Calculated properties

Compound & Case & Theory & Remark & Result \\
\hline
Ga dangling bond with As, As, O back bonds plus an extra Cl, near the interface of Al2O3 and cation-terminated In0.5Ga0.5As(001) & in the In0.5Ga0.5As layer, 0.3 Å from its lower cation-terminated (001) boundary with Al2O3 (interface 2) & HISS & one site in one model; one charge is only metastable; a lower structure may be missing; the passivant also bonds to other atoms; the same calculation in HSE06 missed its lab check & (0/-2) charge transition level above the VBM of In0.5Ga0.5As 1.53 eV \\
non-crystalline In–Ga–Zn oxide with [In]:[Ga]:[Zn] = 3:1:1 & O atom (bonded to 2 In and 2 Zn; 3.83 Å from the defect) at interstitial H (charge +1; as a hydroxyl; nearest metals In at 2.4 Å, Zn at 2.5 Å, Zn at 2.6 Å, In at 2.6 Å and In at 2.6 Å) & DFT-r2SCAN & such values missed their lab check; a learned potential made the glass & C_Q (e²qQ/h) of ¹⁷O 2.38 MHz; asymmetry ηQ of the quadrupole coupling tensor 0.51 \\